Pb2Sb2Te4S in P-3m1, #164, temperature: 600, bands: hse06, doping: 19
functional: r2SCAN's bands fitted to HSE06's (without spin-orbit coupling)
band gap of the bands used, in HSE06, negative for an overlap: 0.65 eV